Simulation summary

Within r2SCAN, Pd₁₂FeHf₃ (space group P4/mmm, tetragonal) is found to have a Hf 5d orbital occupancy per atom of 2.7, a mean energy of the filled hafnium 5d states measured from the Fermi level of -3.45 eV, a Fe 3d orbital occupancy per atom of 6.3, a mean energy of the filled iron 3d states measured from the Fermi level of -4.27 eV, a Pd 4d orbital occupancy per atom of 9.3 and a mean energy of the filled palladium 4d states measured from the Fermi level of -3.30 eV.
Within r2SCAN, BaScPt2Al (space group I-4m2) is found to have an Al 3p orbital occupancy per atom of 2.3 and a mean energy of the filled aluminum 3p states measured from the Fermi level of -3.17 eV.
CrBiF₅ (space group C2/c, monoclinic) was studied in r2SCAN+U, where its Bi 6s orbital occupancy per atom equals 1.9, its centroid of the occupied Bi 6s PDOS (E_VBM = 0) equals -10.05 eV, its Bi 6p orbital occupancy per atom equals 0.9, its centroid of the occupied Bi 6p PDOS (E_VBM = 0) equals -7.14 eV, its Cr 3d orbital occupancy per atom equals 4.3 and its centroid of the occupied Cr 3d PDOS (E_VBM = 0) equals -1.45 eV.
Within r2SCAN, Ni4Cu3Ge (space group Pmma) is found to have a Ni 3d orbital occupancy per atom of 9.0, a mean energy of the filled nickel 3d states measured from the Fermi level of -1.71 eV, a Cu 3d orbital occupancy per atom of 9.7, a mean energy of the filled copper 3d states measured from the Fermi level of -2.99 eV, a Ge 4s orbital occupancy per atom of 1.5 and a mean energy of the filled germanium 4s states measured from the Fermi level of -9.88 eV.
Within r2SCAN+rVV10, HgLiRb₂Cl₅ (space group Cmc2₁, orthorhombic) is found to have a Rb 4p orbital occupancy per atom of 6.0, a centroid of the occupied Rb 4p PDOS (E_VBM = 0) of -8.40 eV, a Hg 5d orbital occupancy per atom of 10, a centroid of the occupied Hg 5d PDOS (E_VBM = 0) of -5.00 eV, a Cl 3p orbital occupancy per atom of 5.7 and a centroid of the occupied Cl 3p PDOS (E_VBM = 0) of -1.16 eV.
Within r2SCAN+U, NpCl4 (space group I41/amd) is found to have a Np 6d orbital occupancy per atom of 2.1, a Np 5f orbital occupancy per atom of 3.7, a centroid of the occupied Np 5f PDOS (E_VBM = 0) of -1.19 eV, a Cl 3p orbital occupancy per atom of 5.3 and a centroid of the occupied Cl 3p PDOS (E_VBM = 0) of -1.80 eV.
In₄ZnBa₅ (space group P4/mmm, tetragonal) was studied in r2SCAN, where its In 5p orbital occupancy per atom equals 2.6 and its mean energy of the filled indium 5p states measured from the Fermi level equals -0.97 eV.
ZnSr₂O₂BrCl (space group I4mm, tetragonal) was studied in r2SCAN, where its Zn 3d orbital occupancy per atom equals 9.9, its centroid of the occupied Zn 3d PDOS (E_VBM = 0) equals -6.20 eV, its O 2p orbital occupancy per atom equals 5.4, its centroid of the occupied O 2p PDOS (E_VBM = 0) equals -2.97 eV, its Br 4p orbital occupancy per atom equals 5.7 and its centroid of the occupied Br 4p PDOS (E_VBM = 0) equals -3.79 eV.
In₃PtSc₃Ge₂ (space group P-62m, hexagonal) was studied in r2SCAN, where its In 5p orbital occupancy per atom equals 2.3, its mean energy of the filled indium 5p states measured from the Fermi level equals -4.24 eV, its Ge 4s orbital occupancy per atom equals 1.3, its mean energy of the filled germanium 4s states measured from the Fermi level equals -9.43 eV, its Ge 4p orbital occupancy per atom equals 3.2 and its mean energy of the filled germanium 4p states measured from the Fermi level equals -3.50 eV.
Within r2SCAN, Bi₂O₅S (space group P1, triclinic) is found to have an O 2p orbital occupancy per atom of 4.9 and a centroid of the occupied O 2p PDOS (E_VBM = 0) of -3.54 eV.
Within r2SCAN, CoNi2CuN (space group P4/mmm) is found to have a N 2p orbital occupancy per atom of 4.3 and a mean energy of the filled nitrogen 2p states measured from the Fermi level of -7.01 eV.
Within r2SCAN, Ru₅Zr₂Si₂Sb (space group P4/mbm, tetragonal) is found to have a Zr 4d orbital occupancy per atom of 2.8, a mean energy of the filled zirconium 4d states measured from the Fermi level of -2.92 eV, a Ru 4d orbital occupancy per atom of 7.5, a mean energy of the filled ruthenium 4d states measured from the Fermi level of -2.89 eV, a Si 3p orbital occupancy per atom of 2.7 and a mean energy of the filled silicon 3p states measured from the Fermi level of -4.73 eV.